Computed values

Formula & System & Functional & Remark & Energy relative to the bulk rutile (P42/mnm) phase [meV per cation] & Energy of the crystal that it was cut from relative to the bulk rutile (P42/mnm) phase [meV per cation] \\
\hline
unsupported (110) thin film of I41/amd anatase TiO2 with a thickness of 4 metal-atom layers & zero adsorbate coverage & r2SCAN on r2SCAN+rVV10 geometries & not checked against measurements; these methods wrongly put other TiO2 phases below rutile & 888.9 & -42.5 \\